First-principles data

According to PBE0-D3(BJ), gaseous GaF3(thf) (thf: tetrahydrofuran) has a shortest Ga-F distance (centre to ligand) of 1.740 Å, a longest Ga-F distance (centre to ligand) of 1.750 Å, a Ga-O distance (centre to ligand) of 1.978 Å, an intrinsic atomic orbital charge on the central Ga of 1.48 e and a Bader charge on the central Ga of 2.10 e.
At the PBE0-D3(BJ) level, gaseous [GaF3]2 shows a shortest Ga-F distance (centre to ligand) of 1.713 Å, a longest Ga-F distance (centre to ligand) of 1.897 Å, an intrinsic atomic orbital charge on the central Ga of 1.57 e, a Bader charge on the central Ga of 2.12 e and a distance between the two central atoms of 2.907 Å.